DFT results

Co$_2$FeGa$_2$Ir$_2$Zn (No. 99) by PBEsol+DMFT -> long-time d-shell moment in the paramagnet (maximum over sites) 2.698 μB, instantaneous d-shell moment (maximum over sites) 2.881 μB
MnPd$_{11}$ (No. 71), AFM, alternating (001) planes by GGA-PBEsol -> D(E) averaged from about 0.4 eV below to about 0.4 eV above E$_F$ 1.431 states/eV per atom, maximum local spin moment 3.860 μB
CoIn$_8$ (No. 189) by MS-B86bl (remark: doubtful: it includes the strain energy of another functional's geometry) -> E$_{form}$ 0.05 eV atom⁻¹
α-Co (No. 194), -2.4% [1-100] uniaxial strain by MACE-MPA-0 (machine-learned potential) -> total energy per atom referenced to zero strain 5.130 meV atom⁻¹, uniaxial stress σ (positive in tension) -6.346 GPa
In5AlP5As (P3m1) by HSE -> theoretical energy band gap 1.33 eV
NbCo4Ti5 (P4/mmm) by GGA-PBEsol -> mean atomic volume 13.4 Å³ per atom
Zn2EuSb2 (P-3m1) by MACE-MPA-0 (machine-learned potential) -> E$_{form}$ -0.50 eV atom⁻¹
Ge2As2Te5 (P-3m1) by SOGGA11 -> theoretical energy band gap 0.23 eV